Simulation summary

| crystal | symmetry | method | average volume per atom [Å3/atom] |
|---|---|---|---|
| YAlN2 | R-3m | LDA | 11.0 |